Calculated properties

## Ta₆C₂N(112̄2) surface (P3̄1m, #162)
r2SCAN results
surface energy σ: 3.1 J/m2

## zinc-doped GaSe with a dopant concentration of 10^18 cm⁻³, grown at 900 °C and anion share 0.8
VASP (PBEsol) results
decimal logarithm of the hole number density per cubic centimetre: 17.54
log10 of the compensating charge concentration in cm⁻³: 17.38
solid solubility as log10(atoms/cm³): 18.98
supersaturation in energy terms: -0.271 eV